DFT results

rutile-type TiO2 with 1 Hf substituted for Ti per 8 formula units (pseudomorphic (110) layer, equibiaxial strain +2%, crystal symmetry C2/m) was studied in r2SCAN+rVV10 (remark: not checked against measurements; for one orientation of the dopants; its symmetry isn't settled), where its average bond length d_av of Ti equals 1.951 Å, its d_min of Ti bonds equals 1.811 Å, its effective coordination number (ECN) of titanium equals 5.5, its maximum deviation of titanium from its ideal crystallographic position equals 0.25 Å, its average bond length d_av of Hf equals 2.076 Å and its d_min of Hf bonds equals 2.073 Å.